Relaxed structures from a DFT study of these cases:
- an O vacancy with added 2 F near the interface of orthorhombic Hf0.5Zr0.5O2(100) on amorphous SiO2
- an O vacancy near the interface of orthorhombic Hf0.5Zr0.5O2(100) on amorphous SiO2

They can include metastable forms and reference structures, such as a clean host or a free molecule. Learned potentials proposed many of the starting structures, and made any amorphous part.

A periodic cell (F2Hf25O173Si37Zr25), relaxed in HSE06:
262
Lattice="11.3069 0 0 0.0483 11.343 0 0 0 25.8547" pbc="T T T"
O 9.69 7.995 0.052
O 11.208 10.256 0.066
O 6.748 1.065 0.165
O 2.885 5.999 0.174
O 4.959 7.639 0.244
O 9.315 1.878 0.26
O 0.347 6.787 0.344
O 7.271 8.841 0.265
O 4.908 4.136 0.409
O 2.461 10.924 0.376
Zr 2.418 1.837 0.954
Zr 9.116 4.125 0.953
Hf 1.097 4.973 0.955
Hf 3.567 9.294 1.062
Zr 11.297 8.6 1.227
Zr 4.654 5.836 1.311
Zr 6.838 10.692 1.276
Hf 10.46 0.608 1.44
Hf 5.92 2.782 1.364
Hf 8.23 7.401 1.426
O 4.246 1.62 1.785
O 10.911 3.709 1.842
O 8.791 10.75 1.754
O 6.593 6.208 1.885
O 1.866 8.466 1.894
O 7.692 3.331 2.43
O 2.018 3.413 2.441
O 5.323 10.095 2.402
O 0.933 1.096 2.462
O 8.891 5.613 2.597
O 9.91 7.934 2.586
O 6.48 1.028 2.744
O 3.211 5.592 2.67
O 4.157 7.926 2.668
O 11.027 10.24 2.701
O 0.712 6.153 2.945
O 5.297 4.05 3.002
O 7.49 8.699 2.97
O 3.018 10.754 3.035
O 9.793 1.637 3.103
Zr 4.596 0.515 3.615
Zr 0.26 2.853 3.617
Zr 2.425 7.332 3.624
Zr 7.061 5.122 3.66
Zr 9.269 9.701 3.737
Hf 7.952 1.819 4.024
Hf 3.434 4.084 4.024
Hf 10.311 6.304 4.027
Hf 5.652 8.599 3.968
Hf 1.261 10.89 3.988
O 3.517 1.998 4.468
O 10.355 4.249 4.527
O 5.843 6.545 4.48
O 1.262 8.804 4.509
O 8.111 11.114 4.535
O 0.518 1.292 5.031
O 5.073 10.353 5.027
O 7.308 3.566 5.06
O 2.763 5.824 5.125
O 9.579 8.103 5.067
O 1.691 3.557 5.234
O 8.483 5.83 5.227
O 6.204 1.301 5.343
O 3.959 8.087 5.271
O 10.726 10.385 5.279
O 4.7 4.275 5.71
O 0.197 6.544 5.719
O 6.978 8.835 5.669
O 2.484 11.102 5.717
O 9.184 2.036 5.753
Zr 2.313 1.807 6.287
Zr 9.116 4.088 6.301
Zr 4.581 6.352 6.286
Zr 0.083 8.639 6.276
Zr 6.86 10.896 6.29
Hf 10.371 0.643 6.615
Hf 8.127 7.437 6.594
Hf 3.654 9.689 6.615
Hf 5.864 2.888 6.665
Hf 1.371 5.144 6.66
O 6.432 6.255 7.115
O 1.928 8.581 7.137
O 4.136 1.768 7.193
O 10.95 4 7.176
O 8.682 10.858 7.181
O 0.831 1.149 7.6
O 9.898 7.971 7.644
O 5.407 10.253 7.65
O 7.632 3.449 7.718
O 3.151 5.676 7.688
O 8.779 5.704 7.845
O 11.038 10.233 7.831
O 1.991 3.411 7.942
O 4.274 7.998 7.873
O 6.522 1.178 7.984
O 0.765 6.291 8.338
O 7.526 8.594 8.319
O 9.779 1.779 8.419
O 5.253 3.982 8.416
O 3.072 10.842 8.371
Zr 6.949 5.235 8.912
Zr 2.505 7.446 8.883
Zr 9.228 9.754 8.886
Zr 4.744 0.656 8.962
Zr 0.184 2.897 8.951
Hf 10.217 6.437 9.18
Hf 1.226 10.84 9.152
Hf 5.712 8.724 9.286
Hf 7.939 1.941 9.35
Hf 3.435 4.05 9.35
O 5.721 6.634 9.684
O 1.224 8.789 9.657
O 10.338 4.376 9.835
O 3.54 1.982 9.999
O 8.305 11.295 9.97
O 0.635 1.233 10.117
O 2.744 5.839 10.243
O 9.609 8.175 10.23
O 5.179 10.488 10.239
O 7.319 3.725 10.409
O 8.428 5.988 10.4
O 10.721 10.397 10.366
O 6.207 1.476 10.631
O 1.617 3.554 10.632
O 3.903 8.219 10.552
O 7.031 8.978 10.94
O 4.684 4.326 11.039
O 11.326 6.579 11.008
O 9.171 2.232 11.138
O 2.273 10.868 11.12
Zr 4.474 6.422 11.44
Zr 0.13 8.687 11.446
Zr 2.172 1.574 11.521
Zr 9.056 4.296 11.495
Hf 9.994 0.435 11.67
Zr 6.748 10.984 11.677
Hf 1.228 5.277 11.844
Hf 8.239 7.576 11.832
Hf 5.93 3.068 12.104
O 6.399 6.388 12.155
O 1.816 8.272 12.293
Hf 3.35 9.524 12.308
O 10.864 4.003 12.535
O 0.265 1.504 12.634
O 8.459 11.152 12.591
O 2.997 5.857 12.793
O 9.894 8.208 12.881
O 10.963 10.352 12.945
O 3.461 1.011 12.966
O 8.8 5.827 12.988
O 6.08 1.286 13.13
O 5.166 10.413 13.069
O 7.482 3.829 13.235
O 4.633 7.744 13.188
O 1.885 3.292 13.284
Si 0.272 2.888 13.446
O 4.539 3.43 13.544
O 7.298 8.303 13.524
Si 6.125 7.246 13.573
Si 4.786 0.523 13.768
O 0.812 5.869 13.764
Si 10.33 9.303 14.02
Si 7.854 5.173 14.154
O 2.708 9.887 14.172
Si 2.29 6.165 14.293
Si 3.181 3.535 14.362
O 6.527 6.037 14.618
O 0.3 8.756 14.825
O 11.015 2.71 14.909
O 2.946 4.934 15.111
O 9.198 9.615 15.131
O 2.524 7.474 15.184
Si 1.872 8.963 15.179
O 4.744 0.669 15.393
O 2.876 2.398 15.478
O 8.748 5 15.489
O 0.401 0.39 16.043
Si 11.082 1.854 16.282
Si 4.109 1.834 16.352
O 5.103 3.121 16.505
O 9.457 7.379 16.506
Si 9.21 8.978 16.637
Si 9.5 5.78 16.712
O 1.785 9.596 16.689
O 9.578 1.589 16.775
O 11.02 5.234 16.84
Si 0.557 10.541 17.16
O 0.553 2.77 17.347
O 7.509 2.948 17.365
O 7.797 9.206 17.445
O 10.463 9.72 17.373
F 2.155 4.772 17.607
Si 6.063 3.539 17.73
Si 0.659 4.316 17.769
O 3.674 1.404 17.858
Si 8.599 1.968 17.974
O 6.222 5.115 18.053
O 8.812 5.404 18.122
O 0.8 0.004 18.538
O 7.939 0.662 18.636
Si 7.461 5.716 18.942
Si 7.107 8.838 18.892
O 5.533 2.768 19.044
F 9.411 2.7 19.11
O 7.414 7.294 19.161
O 5.497 8.965 19.184
Si 4.243 1.843 19.33
O 0.351 4.461 19.341
O 1.228 6.907 19.734
O 7.811 9.785 20.003
Si 0.28 10.951 19.998
Si 8.438 11.266 20.009
O 4.705 0.528 20.121
O 0.579 9.388 20.103
O 10.021 11.194 20.082
O 3.28 2.637 20.376
O 7.457 5.018 20.39
Si 1.032 5.444 20.406
O 3.098 8.672 20.401
Si 1.553 8.234 20.598
Si 4.701 8.746 20.602
O 2.494 5.01 20.901
O 0.9 0.458 21.177
O 5.008 4.419 21.172
O 7.913 0.804 21.252
Si 3.516 3.896 21.406
O 5.216 7.419 21.369
Si 6.534 4.594 21.644
Si 4.654 0.135 21.696
O 0.114 5.561 21.729
O 5.048 9.915 21.67
O 1.087 7.96 22.129
O 7.126 3.202 22.183
O 3.216 0.384 22.325
Si 7.187 1.618 22.41
Si 1.657 0.644 22.573
O 5.703 1.004 22.561
O 6.501 5.722 22.812
Si 0.45 6.658 22.873
Si 5.483 6.983 22.906
O 3.354 3.65 23.008
O 1.382 2.12 23.173
O 4.106 6.653 23.67
O 10.409 6.829 23.733
O 1.221 10.911 23.694
O 8.057 1.418 23.765
O 6.194 8.174 23.768
O 1.621 6.223 23.879
Si 2.501 2.844 24.134
Si 2.847 6.936 24.681
O 3.305 1.737 24.971
O 2.693 8.465 25.172
Si 7.931 1.907 25.275
Si 10.197 6.46 25.308
Si 5.895 8.659 25.263
Si 1.146 11.093 25.279
O 1.87 3.579 25.493
O 10.686 4.812 25.54
O 5.224 10.087 25.635
O 7.451 3.406 25.651
O 0.596 1.215 25.798
O 8.65 5.906 25.845
